DFT results

Q: What does Boltzmann equation in r2SCAN+U+rVV10, with La's mass set to 88.9 give for LaMoO3 in Pnma (temperature: 300, grain: 20, mass of: La, mass: 88.9) (remark: without scattering by spins)?
A: The b-axis lattice thermal conductivity κ_l at T = 300 K from Boltzmann transport theory in r2SCAN+U, with one element assigned a different mass is 5.51 W/m·K, the c-axis lattice thermal conductivity at 300 K from the Boltzmann transport equation in r2SCAN+U with the atomic mass of one element modified is 5.96 W/m·K and the orientation-averaged lattice thermal conductivity κ_lat with boundary scattering in 20 nm grains and a modified mass for one element (r²SCAN+U, BTE, T = 300 K) is 2.81 W/m·K.

Task: estimate the Boltzmann equation in r2SCAN+U, with Li's mass set to 63.5 result for LiMnVO4 in Cmcm, no. 63 (temperature: 300, mass of: Li, mass: 63.5) (remark: without scattering by spins).
Answer: b-axis lattice thermal conductivity κ_l at T = 300 K from Boltzmann transport theory in r2SCAN+U, with one element assigned a different mass 3.49 W/m·K and c-axis lattice thermal conductivity at 300 K from the Boltzmann transport equation in r2SCAN+U with the atomic mass of one element modified 4.24 W/m·K

Q: What does Boltzmann equation in r2SCAN+U, with Lu's mass set to 114.8 give for Lu2V2O7 in P-1, no. 2 (temperature: 300, mass of: Lu, mass: 114.8) (remark: without scattering by spins)?
A: The b-axis lattice thermal conductivity κ_l at T = 300 K from Boltzmann transport theory in r2SCAN+U, with one element assigned a different mass is 6.47 W/m·K and the c-axis lattice thermal conductivity at 300 K from the Boltzmann transport equation in r2SCAN+U with the atomic mass of one element modified is 6.46 W/m·K.

Q: What does Boltzmann equation in r2SCAN+U, with Ca's mass set to 92.9 give for CaMg30VO32 in P4/mmm (temperature: 300, mass of: Ca, mass: 92.9) (remark: without scattering by spins)?
A: The b-axis lattice thermal conductivity κ_l at T = 300 K from Boltzmann transport theory in r2SCAN+U, with one element assigned a different mass is 24.09 W/m·K and the c-axis lattice thermal conductivity at 300 K from the Boltzmann transport equation in r2SCAN+U with the atomic mass of one element modified is 23.64 W/m·K.

Task: estimate the Boltzmann equation in r2SCAN+U, with Ca's mass set to 24.3 result for CaNb4VO12 in P1 (temperature: 300, mass of: Ca, mass: 24.3) (remark: without scattering by spins).
Answer: b-axis lattice thermal conductivity κ_l at T = 300 K from Boltzmann transport theory in r2SCAN+U, with one element assigned a different mass 3.79 W/m·K and c-axis lattice thermal conductivity at 300 K from the Boltzmann transport equation in r2SCAN+U with the atomic mass of one element modified 2.87 W/m·K

Q: What does Boltzmann equation in r2SCAN+U, with W's mass set to 55 give for wolframite-type MnWO4 (temperature: 300, mass of: W, mass: 55.0) (remark: without scattering by spins)?
A: The b-axis lattice thermal conductivity κ_l at T = 300 K from Boltzmann transport theory in r2SCAN+U, with one element assigned a different mass is 4.03 W/m·K and the c-axis lattice thermal conductivity at 300 K from the Boltzmann transport equation in r2SCAN+U with the atomic mass of one element modified is 9.04 W/m·K.

Task: estimate the Boltzmann equation in r2SCAN+U, with As's mass set to 31 result for BaMn2O(AsO4)2 in C2, no. 5 (temperature: 300, mass of: As, mass: 31.0) (remark: without scattering by spins).
Answer: b-axis lattice thermal conductivity κ_l at T = 300 K from Boltzmann transport theory in r2SCAN+U, with one element assigned a different mass 2.55 W/m·K and c-axis lattice thermal conductivity at 300 K from the Boltzmann transport equation in r2SCAN+U with the atomic mass of one element modified 2.01 W/m·K

Task: estimate the Boltzmann equation in r2SCAN+U, with Te's mass set to 209 result for NiTeO4 in I41md, no. 109 (temperature: 300, mass of: Te, mass: 209.0) (remark: without scattering by spins).
Answer: b-axis lattice thermal conductivity κ_l at T = 300 K from Boltzmann transport theory in r2SCAN+U, with one element assigned a different mass 15.86 W/m·K and c-axis lattice thermal conductivity at 300 K from the Boltzmann transport equation in r2SCAN+U with the atomic mass of one element modified 17.96 W/m·K

Task: estimate the Boltzmann equation in r2SCAN+U, with Gd's mass set to 88.9 result for monoclinic Gd2MoO6 (temperature: 300, grain: 20, mass of: Gd, mass: 88.9) (remark: without scattering by spins).
Answer: b-axis lattice thermal conductivity κ_l at T = 300 K from Boltzmann transport theory in r2SCAN+U, with one element assigned a different mass 2.50 W/m·K, c-axis lattice thermal conductivity at 300 K from the Boltzmann transport equation in r2SCAN+U with the atomic mass of one element modified 3.42 W/m·K and orientation-averaged lattice thermal conductivity κ_lat with boundary scattering in 20 nm grains and a modified mass for one element (r²SCAN+U, BTE, T = 300 K) 1.80 W/m·K

Task: estimate the Boltzmann equation in r2SCAN+U, with Na's mass set to 7 result for Na2Ni3O5 in P-1 (temperature: 300, mass of: Na, mass: 7.0) (remark: without scattering by spins).
Answer: b-axis lattice thermal conductivity κ_l at T = 300 K from Boltzmann transport theory in r2SCAN+U, with one element assigned a different mass 8.88 W/m·K and c-axis lattice thermal conductivity at 300 K from the Boltzmann transport equation in r2SCAN+U with the atomic mass of one element modified 7.39 W/m·K

Task: estimate the Boltzmann equation in r2SCAN+U, with As's mass set to 52 result for popovite (Cu5O2(AsO4)2) (temperature: 300, mass of: As, mass: 52.0) (remark: without scattering by spins).
Answer: b-axis lattice thermal conductivity κ_l at T = 300 K from Boltzmann transport theory in r2SCAN+U, with one element assigned a different mass 2.69 W/m·K and c-axis lattice thermal conductivity at 300 K from the Boltzmann transport equation in r2SCAN+U with the atomic mass of one element modified 2.65 W/m·K

Q: What does Boltzmann equation in r2SCAN+U, with Cu's mass set to 8 give for CuCr2O4 in I41/amd, no. 141 (temperature: 300, mass of: Cu, mass: 8.0) (remark: without scattering by spins)?
A: The b-axis lattice thermal conductivity κ_l at T = 300 K from Boltzmann transport theory in r2SCAN+U, with one element assigned a different mass is 16.73 W/m·K and the c-axis lattice thermal conductivity at 300 K from the Boltzmann transport equation in r2SCAN+U with the atomic mass of one element modified is 14.16 W/m·K.

Q: What does Boltzmann equation in r2SCAN+U, with Al's mass set to 55.9 give for La2FeAlO6 in R-3 (temperature: 300, mass of: Al, mass: 55.9) (remark: without scattering by spins)?
A: The b-axis lattice thermal conductivity κ_l at T = 300 K from Boltzmann transport theory in r2SCAN+U, with one element assigned a different mass is 3.25 W/m·K and the c-axis lattice thermal conductivity at 300 K from the Boltzmann transport equation in r2SCAN+U with the atomic mass of one element modified is 3.94 W/m·K.

Task: estimate the Boltzmann equation in r2SCAN+U, with Ba's mass set to 20 result for BaV3O8 in P21/m, no. 11 (temperature: 300, grain: 50, mass of: Ba, mass: 20.0) (remark: without scattering by spins).
Answer: b-axis lattice thermal conductivity κ_l at T = 300 K from Boltzmann transport theory in r2SCAN+U, with one element assigned a different mass 2.23 W/m·K, c-axis lattice thermal conductivity at 300 K from the Boltzmann transport equation in r2SCAN+U with the atomic mass of one element modified 1.01 W/m·K and orientation-averaged lattice thermal conductivity κ_lat with boundary scattering in 50 nm grains and a modified mass for one element (r²SCAN+U, BTE, T = 300 K) 1.47 W/m·K

Q: What does Boltzmann equation in r2SCAN+U, with Cs's mass set to 39 give for CsGdHgTe3 in Cmcm, no. 63 (temperature: 300, mass of: Cs, mass: 39.0) (remark: without scattering by spins)?
A: The b-axis lattice thermal conductivity κ_l at T = 300 K from Boltzmann transport theory in r2SCAN+U, with one element assigned a different mass is 0.29 W/m·K and the c-axis lattice thermal conductivity at 300 K from the Boltzmann transport equation in r2SCAN+U with the atomic mass of one element modified is 0.76 W/m·K.

Task: estimate the Boltzmann equation in r2SCAN+U, with Pt's mass set to 50.9 result for PtVO4 in I41md, no. 109 (temperature: 300, mass of: Pt, mass: 50.9) (remark: without scattering by spins).
Answer: b-axis lattice thermal conductivity κ_l at T = 300 K from Boltzmann transport theory in r2SCAN+U, with one element assigned a different mass 20.83 W/m·K and c-axis lattice thermal conductivity at 300 K from the Boltzmann transport equation in r2SCAN+U with the atomic mass of one element modified 32.86 W/m·K

Q: What does Boltzmann equation in r2SCAN+U, with Rb's mass set to 39.1 give for RbMnIO6 in P312, no. 149 (temperature: 300, mass of: Rb, mass: 39.1) (remark: without scattering by spins)?
A: The b-axis lattice thermal conductivity κ_l at T = 300 K from Boltzmann transport theory in r2SCAN+U, with one element assigned a different mass is 10.88 W/m·K and the c-axis lattice thermal conductivity at 300 K from the Boltzmann transport equation in r2SCAN+U with the atomic mass of one element modified is 1.59 W/m·K.

Task: estimate the Boltzmann equation in r2SCAN+U, with Mn's mass set to 120 result for LiNiMnO4 in Imma, no. 74 (temperature: 300, grain: 20, mass of: Mn, mass: 120.0) (remark: without scattering by spins).
Answer: b-axis lattice thermal conductivity κ_l at T = 300 K from Boltzmann transport theory in r2SCAN+U, with one element assigned a different mass 25.50 W/m·K, c-axis lattice thermal conductivity at 300 K from the Boltzmann transport equation in r2SCAN+U with the atomic mass of one element modified 15.85 W/m·K and orientation-averaged lattice thermal conductivity κ_lat with boundary scattering in 20 nm grains and a modified mass for one element (r²SCAN+U, BTE, T = 300 K) 5.92 W/m·K

Task: estimate the Boltzmann equation in r2SCAN+U, with Mn's mass set to 12 result for Mn2CrSbO6 in R3, no. 146 (temperature: 300, mass of: Mn, mass: 12.0) (remark: without scattering by spins).
Answer: b-axis lattice thermal conductivity κ_l at T = 300 K from Boltzmann transport theory in r2SCAN+U, with one element assigned a different mass 14.68 W/m·K and c-axis lattice thermal conductivity at 300 K from the Boltzmann transport equation in r2SCAN+U with the atomic mass of one element modified 9.05 W/m·K